First-principles data

Within PBE+D3(BJ), Mo1 Se1 Te1 (R3m) is found to have a lowest zone-centre optic mode frequency (negative when imaginary) of 139.5 1/cm.

Within PET-OMat-S (machine-learned potential), In3Al2P4As (R3m) is found to have a lowest zone-centre optic mode frequency (negative when imaginary) of 37.86 1/cm.

Within PET-OMAD-S (machine-learned potential), Hf1 Mo2 Si6 (C222) is found to have a lowest zone-centre optic mode frequency (negative when imaginary) of 132.2 1/cm.

MnIrB4 (Pmm2) was studied in GGA-PBE, where its lowest zone-centre optic mode frequency (negative when imaginary) equals 138.6 1/cm.

GaAlAsSb (R3m) was studied in DFT-LDA, where its lowest zone-centre optic mode frequency (negative when imaginary) equals 57.11 1/cm.

Within PET-OMAD-S (machine-learned potential), Ge1 Si1 Ti2 (C2/m) is found to have a lowest zone-centre optic mode frequency (negative when imaginary) of 76.17 1/cm.

Within DFT-LDA, PtPdSi2 (Pmc21) is found to have a lowest zone-centre optic mode frequency (negative when imaginary) of 54.01 1/cm.

Ge2 Se1 Te1 (Pmc21) was studied in rev-vdW-DF2, where its lowest zone-centre optic mode frequency (negative when imaginary) equals 20.76 1/cm.

Ni1 Pt1 Sn2 (Pnnm) was studied in SevenNet-l3i5 (machine-learned potential), where its lowest zone-centre optic mode frequency (negative when imaginary) equals 36.36 1/cm.

Within PET-OMat-S (machine-learned potential), B2 Co1 Fe1 (Pmn21) is found to have a lowest zone-centre optic mode frequency (negative when imaginary) of 188.7 1/cm.

Within SevenNet-l3i5 (machine-learned potential), Ga2 In1 O6 Sc1 (P-3m1) is found to have a lowest zone-centre optic mode frequency (negative when imaginary) of 93.39 1/cm.

Within PET-OMAD-S+D3(BJ) (machine-learned potential), Cd1 Mg4 S5 (I-4m2) is found to have a lowest zone-centre optic mode frequency (negative when imaginary) of 49.41 1/cm.

Ge1 Pt2 Si1 (P21/m) was studied in PET-OMAD-S (machine-learned potential), where its lowest zone-centre optic mode frequency (negative when imaginary) equals 31.05 1/cm.

TiTa2Nb2N5 (C2/m) was studied in MACE-MPA-0 (machine-learned potential), where its lowest zone-centre optic mode frequency (negative when imaginary) equals 73.99 1/cm.

Within EAM (force field), Mo2 Ta3 W1 (Amm2) is found to have a lowest zone-centre optic mode frequency (negative when imaginary) of 81.03 1/cm.

Within MACE-MPA-0 (machine-learned potential), In1 Lu1 Ni2 Y1 (Amm2) is found to have a lowest zone-centre optic mode frequency (negative when imaginary) of 78.42 1/cm.